- free-standing (001) slab of monoclinic (P21/c) Hf0.5Zr0.5O2 with 6 cation layers, Hf and Zr on alternating planes, 2×1 lateral cell, bare faces, 2 In_Hf + 1 V_O in each 53 Å² cell, dopants at the film centre: r²SCAN on r²SCAN+rVV10 geometries (remark: not checked against measurements) dopant solution energy per In atom, bixbyite In2O3 consumed and monoclinic HfO2 released 0.869 eV per In
- free-standing (-111) slab of monoclinic (P21/c) ZrO2 with 6 cation layers, clean surfaces, 2 In substituting for Zr and 1 O vacancy per 44 Å² cell, dopants in the subsurface (second) cation layer: LDA on r²SCAN+rVV10 geometries (remark: not checked against measurements; includes a move of the O vacancy to the surface) dopant solution energy per In atom, bixbyite In2O3 consumed and monoclinic ZrO2 released 0.684 eV per In, doping-induced shift of the dopant-side vacuum level relative to the far-side vacuum level -0.67 eV